[optB86b-vdW on r2SCAN geometries] W2C [P-31m], Zn_i (remark: not checked against measurements): solution energy (against bulk Zn) = 4.02 eV
[optB86b-vdW on r2SCAN geometries] ZrSi2 [Cmcm], La on Zr's site (remark: not checked against measurements): solution energy (against bulk La and bulk Zr) = 1.69 eV